DFT results

1. Mo1 Si2 Ti1 [Immm]: DFT (PBEsol) VRH Poisson's ratio 0.308, polycrystalline P-wave velocity 6.906 km s⁻¹, transverse acoustic velocity v$_T$ in polycrystalline form 3.636 km s⁻¹, θ$_D$ from the mean sound velocity 501.2 K
2. Bi2 Ca1 Cd1 Cs2 [P$\bar{4}$m2]: DFT (PBEsol) (remark: doubtful: two programs disagree under PBEsol) VRH Poisson's ratio 0.281
3. As1 Cs1 N2 [Fd$\bar{3}$m]: DFT-LDA VRH Poisson's ratio 0.258, polycrystalline P-wave velocity 6.215 km s⁻¹, transverse acoustic velocity v$_T$ in polycrystalline form 3.550 km s⁻¹, θ$_D$ from the mean sound velocity 461.3 K
4. C2 In1 Sn1 Y6 [Fm$\bar{3}$m]: DFT (PBEsol) VRH Poisson's ratio 0.186, polycrystalline P-wave velocity 5.572 km s⁻¹, transverse acoustic velocity v$_T$ in polycrystalline form 3.461 km s⁻¹, θ$_D$ from the mean sound velocity 400.6 K
5. Bi1 F6 Fr2 Rb1 [Fm$\bar{3}$m]: DFT (PBEsol) VRH Poisson's ratio 0.374
6. Al1 Ca3 [Pm$\bar{3}$m]: DFT (PBEsol) VRH Poisson's ratio 0.308, second-order elastic constant C$_{13}$ 24.70 GPa, second-order elastic constant C$_{33}$ 30.51 GPa
7. La2 Pd1 Si1 [Amm2]: DFT (PBEsol) VRH Poisson's ratio 0.362, polycrystalline P-wave velocity 3.610 km s⁻¹, transverse acoustic velocity v$_T$ in polycrystalline form 1.681 km s⁻¹, θ$_D$ from the mean sound velocity 193.3 K
8. TiAg3Se4 [P-43m]: DFT (PBEsol) VRH Poisson's ratio 0.371, polycrystalline P-wave velocity 2.590 km s⁻¹, transverse acoustic velocity v$_T$ in polycrystalline form 1.173 km s⁻¹, θ$_D$ from the mean sound velocity 129.0 K
9. Cu1 F6 Te1 [Fm$\bar{3}$m]: DFT (PBEsol) VRH Poisson's ratio 0.363, polycrystalline P-wave velocity 5.316 km s⁻¹, transverse acoustic velocity v$_T$ in polycrystalline form 2.466 km s⁻¹, θ$_D$ from the mean sound velocity 323.0 K
10. O2 Ti5 Zr1 [Imm2]: SevenNet-l3i5 (machine-learned potential) VRH Poisson's ratio 0.319, polycrystalline P-wave velocity 5.801 km s⁻¹, transverse acoustic velocity v$_T$ in polycrystalline form 2.992 km s⁻¹, θ$_D$ from the mean sound velocity 408.0 K
11. Cs3 F1 O4 S1 [P$\bar{4}$3m]: DFT (PBEsol) VRH Poisson's ratio 0.307, polycrystalline P-wave velocity 3.167 km s⁻¹, transverse acoustic velocity v$_T$ in polycrystalline form 1.672 km s⁻¹, θ$_D$ from the mean sound velocity 196.5 K
12. Ag1 Cd2 Pt1 [Pmmm]: DFT (PBEsol) VRH Poisson's ratio 0.370, polycrystalline P-wave velocity 3.713 km s⁻¹, transverse acoustic velocity v$_T$ in polycrystalline form 1.684 km s⁻¹, θ$_D$ from the mean sound velocity 218.5 K
13. LaFeF6 [Fm-3m]: DFT (PBEsol) VRH Poisson's ratio 0.340
14. rock-salt ScP [Fm$\bar{3}$m]: DFT (r2SCAN) VRH Poisson's ratio 0.220, polycrystalline P-wave velocity 7.663 km s⁻¹, transverse acoustic velocity v$_T$ in polycrystalline form 4.591 km s⁻¹, θ$_D$ from the mean sound velocity 568.1 K
15. Mg1 P1 Zr3 [Pm$\bar{3}$m]: DFT (PBEsol) VRH Poisson's ratio 0.272, polycrystalline P-wave velocity 6.041 km s⁻¹, transverse acoustic velocity v$_T$ in polycrystalline form 3.381 km s⁻¹, θ$_D$ from the mean sound velocity 393.4 K
16. Ag1 Cu1 Zr6 [Pm$\bar{3}$]: DFT (PBEsol) VRH Poisson's ratio 0.340, polycrystalline P-wave velocity 4.675 km s⁻¹, transverse acoustic velocity v$_T$ in polycrystalline form 2.303 km s⁻¹, θ$_D$ from the mean sound velocity 283.8 K